First-principles data

Compound  Symmetry  Case  Theory  ΔE vs. the undeformed cell [meV atom⁻¹]  Uniaxial stress (+ tensile, − compressive) [GPa]
Sc2InN  R-3m  -1% uniaxial strain along [0001]  SevenNet-0 (machine-learned potential)  0.721  -1.315
trigonal InGa5AsSb5  P3m1  +1.2% uniaxial strain along [0001]  r²SCAN-L  -0.243  1.011